acetone adsorbed on bare Rh(111), molecular adsorbate, areal density 1.01 nm⁻²
functional: rev-vdW-DF2
shortest C_ads–Rh_surf bond distance: 2.11 angstrom